First-principles data

## Sc2In2Al3N7 [R3m]
optPBE-vdW results
electron effective mass m*: 0.56 m_e

## BeAg2SiS4 [I-42m]
r²SCAN results
electron effective mass m*: 0.28 m_e

## YScIn2N4 [P4mm]
DFT-LDA results
electron effective mass m*: 0.28 m_e

## Rb2Pt3Te4 [Fmmm]
mTASK results
electron effective mass m*: 0.72 m_e